Computed values

| Crystal | Case | Method | Remark | Total electron-impact ionization cross section at 100 eV [Å²] | Total electron-impact ionization cross section at 200 eV [Å²] | Total electron-impact ionization cross section at 500 eV [Å²] | Total electron-impact ionization cross section at 1000 eV [Å²] |
|---|---|---|---|---|---|---|---|
| gaseous TaCl5(thf) | name: pentachloro(tetrahydrofuran)tantalum | binary-encounter-Bethe (BEB) theory on G0W0 levels//ωB97X-D3(BJ) | not checked against measurements | 33.0 | 25.8 | 15.0 | 9.02 |
| gaseous TaF4(NHMe) | name: tetrafluoro(methylamido)tantalum | binary-encounter-Bethe (BEB) theory on G0W0 levels//ωB97X-D3(BJ) | not checked against measurements | 13.6 | 12.0 | 7.69 | 4.83 |